CH2CH2OH(a) → CHCH2OH(a) + H(a) on the Ir(111) facet
functional: RPBE//rev-vdW-DF2
activation barrier from the adsorbed reactant: 0.54 eV

surface reaction SiH4(ad) → SiH3(ad) + H(ad) on the Si termination of C54-TiSi2(111) in the presence of 8.8 preadsorbed Br atoms per nm², 1.36 nm² surface supercell
functional: RPBE//rev-vdW-DF2
remark: the surface itself rearranges; the layer rearranges into a lower form than its reference; the layer has a lower arrangement that the search missed; the barrier may be too high, as the path starts above the reactants' lowest state; counts from the reactant's rearranged layer; the top may be too high, as its layer is in a higher form than the reactant's; the search may have missed a lower arrangement of the layer; may include a further rebuilding of the surface; the layer is metastable; the reactant is unbound in this method, so this means little
activation barrier from the adsorbed reactant: 2.15 eV

reaction cyclo[C(CF3)CHC(CF3)OSiO]* → SiOC(CF3)(CHC(CF3)(O))* on Rh(111)
functional: RPBE//rev-vdW-DF2
activation barrier from the adsorbed reactant: 0.54 eV

reaction Al(Me-amd)Cl* → Al(Me-amd)* + Cl* on Al-terminated θ-CuAl2(001), Me-amd: N,N'-dimethylacetamidinate
functional: optB88-vdW//rev-vdW-DF2
remark: the same calculation in rev-vdW-DF2 missed its lab check
activation barrier from the adsorbed reactant: 0.81 eV

elementary step Mo(NH2)F6* → Mo(NH)F6* + H* on β-Mo2N(001) (Mo/N termination)
functional: rev-vdW-DF2
remark: this method missed its lab check
activation barrier from the adsorbed reactant: 1.23 eV

dissociation step *RuH(PF2)2(PF3)2 → *RuH(PF2)(PF3)2 + *PF2 on the (0001) facet of Ru
functional: r2SCAN+rVV10//rev-vdW-DF2
remark: the same calculation in rev-vdW-DF2 missed its lab check; a bond is so stretched that an adsorbate may be little more than its pieces; the saddle has no imaginary mode on a rigid slab; the path may not begin at the reactant's pose
activation barrier from the adsorbed reactant: 0.20 eV

reaction C5H6* → C5H5* + H* on the W(110) surface
functional: rev-vdW-DF2
remark: this method missed its lab check
activation barrier from the adsorbed reactant: 0.25 eV
energy of the transition state relative to the gas-phase reactant: -2.35 eV

the reaction CH3NCH* → CH2NCH* + H* on N-terminated ε-TaN(10-11)
functional: optB88-vdW//rev-vdW-DF2
remark: the same calculation in rev-vdW-DF2 missed its lab check
activation barrier from the adsorbed reactant: 1.29 eV

SiCl2CH2CHCH2_ad → SiClCH2CHCH2_ad + Cl_ad on PtSi (011) (Si-terminated, axes b < a < c)
functional: RPBE//rev-vdW-DF2
activation barrier from the adsorbed reactant: 0.05 eV

the reaction HCOOH* → CHOH* + O* on Mo(110) precovered with 5.3 Cl per nm², 1.12 nm² cell
functional: RPBE//rev-vdW-DF2
remark: the layer rearranges into a higher form than its reference, and a lower one may exist; the barrier may be too high, as the path starts above the reactants' lowest state
activation barrier from the adsorbed reactant: 0.21 eV

dissociation of adsorbed CpH into adsorbed Cp and H on Ni/Si-terminated NiSi(111)
functional: optB88-vdW//rev-vdW-DF2
remark: the same calculation in rev-vdW-DF2 missed its lab check
activation barrier from the adsorbed reactant: 0.87 eV
energy of the transition state relative to the gas-phase reactant: -1.03 eV

the reaction CH3CH2CHC* → CH3CHCHC* + H* on Al-terminated γ-TiAl(110)
functional: optB88-vdW//rev-vdW-DF2
remark: the same calculation in rev-vdW-DF2 missed its lab check
activation barrier from the adsorbed reactant: 1.04 eV

reaction Al(CH3CH(CH2)CH3)2(N(CH3)2)* → Al(CH3CH(CH2)CH3)(N(CH3)2)* + CH3CH(CH2)CH3* on Al/Sc-terminated Al3Sc(111)
functional: optB88-vdW//rev-vdW-DF2
remark: the same calculation in rev-vdW-DF2 missed its lab check
activation barrier from the adsorbed reactant: 0.55 eV
energy of the transition state relative to the gas-phase reactant: -1.57 eV

hydrogen transfer from CH2NH2* to the Sc/Si-terminated ScSi(010) surface (c < a < b axis convention) to give CHNH2* and H*
functional: rev-vdW-DF2
remark: this method missed its lab check
activation barrier from the adsorbed reactant: 1.57 eV

the reaction SiH2Cl* → SiHCl* + H* on Si-terminated HfSi(210) (axes b < c < a)
functional: rev-vdW-DF2
remark: this method missed its lab check
activation barrier from the adsorbed reactant: 0.31 eV

reaction Hf(N(CH3)2)2(NH2)* → Hf(HN(CH3)2)(N(CH3)2)(NH)* on Hf/N-terminated HfN(100)
functional: RPBE//rev-vdW-DF2
remark: the program warned about an electronic state
activation barrier from the adsorbed reactant: 0.62 eV

SiClF3(ads) → SiClF2(ads) + F(ads) on Si-terminated RhSi(011) (MnP type, axes b < a < c)
functional: rev-vdW-DF2
remark: this method missed its lab check
activation barrier from the adsorbed reactant: 0.73 eV
energy of the transition state relative to the gas-phase reactant: 0.42 eV

the reaction Ti(N(CH3)2)(NH)* → Ti(N(CH3)2)* + NH* on N/Ti-terminated TiN(100)
functional: RPBE//rev-vdW-DF2
remark: the saddle has no imaginary mode on a rigid slab
activation barrier from the adsorbed reactant: 2.50 eV

reaction Hacac* → acac* + H* on Al/Rh-terminated RhAl(110), Hacac: acetylacetone (enol), acac: acetylacetonate
functional: r2SCAN+rVV10//rev-vdW-DF2
remark: the same calculation in rev-vdW-DF2 missed its lab check
activation barrier from the adsorbed reactant: 0.40 eV
energy of the transition state relative to the gas-phase reactant: -1.02 eV

cleavage of fluorine from surface-bound MoF2, with MoF and F both staying adsorbed, on Mo3Si(110) terminated by silicon
functional: rev-vdW-DF2
remark: this method missed its lab check
activation barrier from the adsorbed reactant: 0.07 eV

the reaction CH3CHCH* → CH3CCH* + H* on Al/Co-terminated CoAl(110)
functional: optB88-vdW//rev-vdW-DF2
remark: the same calculation in rev-vdW-DF2 missed its lab check
activation barrier from the adsorbed reactant: 0.58 eV

decomposition of chemisorbed or physisorbed CH3N(CH2)CH2CH2N(CH3)CH3 to surface-bound CH3N(CH2)CH2CHN(CH3)CH3 and H on Co/Si-terminated CoSi(100)
functional: RPBE//rev-vdW-DF2
activation barrier from the adsorbed reactant: 1.03 eV